Computed values

Hf4CO (space group P21/c), interstitial S / r2SCAN / volume occupied by a single inserted S atom: 12.2 Å3 / M_tot(host cell + one S atom) − M_tot(host cell): 0.00 Bohr magnetons
AgCu2SbTe4 (space group I-42m, #121), S in an interstitial position (S(i)) / r2SCAN+rVV10 / volume occupied by a single inserted S atom: 20.6 Å3 / M_tot(host cell + one S atom) − M_tot(host cell): 0.00 Bohr magnetons
ordered Hf0.8Ti0.2N (space group R-3m, #166), S in an interstitial position (S(i)) / r2SCAN / volume occupied by a single inserted S atom: 24.8 Å3 / M_tot(host cell + one S atom) − M_tot(host cell): 0.00 Bohr magnetons
NO2Zr5 (space group C2/c, #15), S in an interstitial position (S(i)) / r2SCAN / volume occupied by a single inserted S atom: 19.3 Å3 / M_tot(host cell + one S atom) − M_tot(host cell): 0.00 Bohr magnetons
Zr8CO3 (space group C2/m), interstitial S / r2SCAN / volume occupied by a single inserted S atom: 17.2 Å3 / M_tot(host cell + one S atom) − M_tot(host cell): 0.00 Bohr magnetons
orthorhombic Ru2Si3, S in an interstitial position (S(i)) / r2SCAN / volume occupied by a single inserted S atom: 13.3 Å3 / M_tot(host cell + one S atom) − M_tot(host cell): 0.84 Bohr magnetons
BNi3 (space group Pnma, #62), S in an interstitial position (S(i)) / r2SCAN (remark: with one B atom pushed out of its site) / volume occupied by a single inserted S atom: 14.6 Å3
C2TiZr2 (space group C2/m, #12), S in an interstitial position (S(i)) / r2SCAN (remark: with one C atom pushed out of its site) / volume occupied by a single inserted S atom: 11.4 Å3
Mo3Si4 (space group I4/mmm), interstitial S / r2SCAN / volume occupied by a single inserted S atom: 21.2 Å3 / M_tot(host cell + one S atom) − M_tot(host cell): 0.00 Bohr magnetons
Sc2Zr3N4 (space group P-3m1), interstitial S / r2SCAN (remark: with one N atom pushed out of its site) / volume occupied by a single inserted S atom: 10.2 Å3
Bi3Sc4Te (space group Cmmm, #65), S in an interstitial position (S(i)) / r2SCAN+rVV10 / volume occupied by a single inserted S atom: 29.9 Å3 / M_tot(host cell + one S atom) − M_tot(host cell): 0.00 Bohr magnetons
distorted infinite-layer CaFeO2, S in an interstitial position (S(i)) / r2SCAN+U (remark: with one O atom pushed out of its site) / volume occupied by a single inserted S atom: 28.2 Å3
GeHf2N (space group P6_3/mmc, #194), S in an interstitial position (S(i)) / r2SCAN (remark: with one Ge atom pushed out of its site) / volume occupied by a single inserted S atom: 16.1 Å3
Al3NO3 (space group R-3m, #166), S in an interstitial position (S(i)) / r2SCAN / volume occupied by a single inserted S atom: 21.0 Å3 / M_tot(host cell + one S atom) − M_tot(host cell): 0.00 Bohr magnetons
GeSiTi (space group C2/c, #15), S in an interstitial position (S(i)) / r2SCAN / volume occupied by a single inserted S atom: 21.7 Å3 / M_tot(host cell + one S atom) − M_tot(host cell): 0.00 Bohr magnetons
ScZr3N4 (space group Pm-3m), interstitial S / r2SCAN (remark: with one N atom pushed out of its site) / volume occupied by a single inserted S atom: 23.4 Å3